Calculated properties

formula; case; theory; remark; quadrupole coupling C_Q of ⁷¹Ga [MHz]; field-gradient asymmetry η
reduced-density amorphous InGaZnO4 (ρ = 5.53 g cm⁻³); "Ga atom (bonded to 4 O; 3.86 Å from the defect) at an O vacancy holding two H (charge 0; as two H on metals; the missing O was bonded to 1 In, 1 Ga and 1 Zn; nearest metals Zn at 2.6 Å, In at 2.6 Å, Ga at 2.7 Å, Zn at 2.9 Å and Zn at 3.2 Å)"; r²SCAN; "such values missed their lab check; a learned potential made the glass"; 13.9; 0.80